We ran DFT-LDA on VPtAl in P63/mmc (spins ferromagnetic) and found that its volume is 14 Å³ per atom. We ran MACE-MPA-0 (machine-learned potential) on PbAl₂ZrO₆ (lead aluminum zirconium oxide) in P4/mmm, no. 123 and found that its volume is 11 Å³ per atom. We ran HSE06 hybrid DFT on Mg₂Ge₂P₃As in Pm, no. 6 (uniaxial strain ∥ [001]: -1%) and found that its volume is 23 Å³ per atom. When MgCdZn₄S₂Se₄ in P1, no. 1 is calculated with GGA-PBEsol, the volume is 23 Å³ per atom. When Fe₉Al₂Ge (iron aluminum germanide) in P3̄m1, no. 164 is calculated with PET-OMat-S (machine-learned potential), the volume is 12 Å³ per atom. When CH₂N₄ in P1, no. 1 is calculated with r2SCAN+D3(BJ), the volume is 10 Å³ per atom. When As₂SSe₂ in R3̄m, no. 166 (at a pressure of 8 GPa) is calculated with CHGNet 0.3.0+D3(BJ) (machine-learned potential), the volume is 19 Å³ per atom. When MgIrF₆ (magnesium iridium fluoride) in R3̄, no. 148 is calculated with r2SCAN+D3(BJ), the volume is 12 Å³ per atom. We ran PET-OMAD-S (machine-learned potential) on Pb₆CdSnSe₈ (lead cadmium tin selenide) in P2/m, no. 10 (uniaxial strain ∥ [100]: -1.5%) and found that its volume is 27 Å³ per atom. When HfTi₂Se₆ (hafnium titanium selenide) in C2/m, no. 12 is calculated with r2SCAN meta-GGA, the volume is 24 Å³ per atom. When the Zr-Ir-Ga compound ZrIrGa₅ in P4/mmm, no. 123 is calculated with GGA-PBEsol, the volume is 17 Å³ per atom. When the Pd-Hg-Zn compound PdHg₂Zn₂ in R3̄m, no. 166 is calculated with r2SCAN+SOC, the volume is 17 Å³ per atom. We ran r2SCAN meta-GGA on In4HgTe3 in Fmmm and found that its volume is 30 Å³ per atom. We ran GGA-PBEsol on B₈P₆SbAs in Amm2, no. 38 (uniaxial strain ∥ [001]: -1.2%) and found that its volume is 12 Å³ per atom. We ran GGA-PBEsol on SiGe₇ in P4̄m2, no. 115 (at a pressure of 1.5 GPa) and found that its volume is 22 Å³ per atom. We ran MS1 on the Ti-Mo-Ir compound Ti₄MoIr₃ in I4/mmm, no. 139 and found that its volume is 15 Å³ per atom.